Calculated properties

compound & space group & system & functional & remark & result \\
\hline
ZrHfMoN3 & I4mm & - & SCAN & - & calculated E_gap 0.0 eV \\
ordered Cd0.5Hg0.5S0.5Te0.5 & P3m1 & +1.5% equibiaxial strain in (11-20) & PET-MAD-S 1.6 (machine-learned potential) & without LO-TO splitting & maximum zone-center phonon frequency (no LO-TO splitting) 231 cm-1 \\
MgB2GeN4 & I-42m & - & DFT (LDA) & - & heat of formation -0.8 eV atom⁻¹ \\
CoPd2 & Cmcm & - & MACE-MPA-0 (machine-learned potential) & - & incompressibility 170 GPa \\